Computed values

[DFT-PBE] aluminium phosphate (P3121), at the lattice parameters of FePO4: calculated lowest direct band-gap energy E_dir = 5.330 eV